With HSE06, we obtain for Mg2CdHgZn2Te6 (space group P2, no. 3) (-2.4% biaxial strain in the (001) plane) a maximum distance from Mg to its first-shell neighbors of 2.796 Å and an εzz (z normal to the (001) plane) of 2.249 %. Calculations on wolframite-type MgWO4 (space group P2/c) (+0.8% biaxial strain in the (001) plane) with r2SCAN yield a maximum distance from Mg to its first-shell neighbors of 2.184 Å and an εzz (z normal to the (001) plane) of -0.529 %. Calculations on Mg6IrRh2Cu3 (space group C2/m, no. 12) (at 6 GPa) with r2SCAN yield a maximum distance from Mg to its first-shell neighbors of 3.111 Å and a relative volume change of -4.897 %. Calculations on CaMg3Se4 (space group Cm) (-2.4% uniaxial strain along [010]) with r2SCAN yield a maximum distance from Mg to its first-shell neighbors of 2.660 Å and a mean ε_trans of 0.830 %. With r2SCAN, we obtain for MgGeP2O8 (space group C2/m, no. 12) (+1% uniaxial strain along [001]) a maximum distance from Mg to its first-shell neighbors of 2.238 Å and a mean ε_trans of -0.095 %.